We ran LC-ωPBE-D3(BJ)/SMD//B3LYP-D4 on the aqueous cleavage of the Ge-H bond of GeH2(GeH3)-H (a cluster model of germanium) by HF (3 further explicit waters, etchant at 1 mol/L, direct path with no adduct) (remark: this method missed its lab check; ωB97M-V's barriers for Ge and SiGe are far above those from measured etch rates) and found that its Gibbs energy barrier at 25 °C (largest rise from the reactants or any minimum reached first) is 147.2 kJ/mol and its log10 of the Eyring rate per bond in s⁻¹ (25 °C, 1 mol/L of etchant) is -13.0.

We ran rev-vdW-DF2 on substrate-free 1L h-BN with one adsorbed Al atom (remark: not checked against measurements) and found that its formation energy when neutral (from fcc Al) is 3.03 eV.